wurtzite AlN (P63mc), B–Zr complex (B_Al–Zr_Al), charge 0, spin 1/2, about C1 symmetry, nucleus: N with 4 Al at 1.90 to 1.92 Å, 3.5 Å from the atom with the most spin | DD-PBE0 on HSE06 geometries | a_iso(¹⁴N) 6.78 MHz | dipolar hyperfine coupling T of ¹⁴N (A∥ = A_iso + 2T) 0.48 MHz | CQ(¹⁴N) 0.41 MHz | net unpaired spin inside the atomic Voronoi polyhedron 0.023 electrons